DFT results

DFT (r2SCAN) gives Ti3SnH2 in Ama2 a net moment of 0.22 μB per atom.
DFT (r2SCAN) predicts that cubic ScZrCuGa in F4̄3m, cubic has a net moment of 0.24 μB per atom.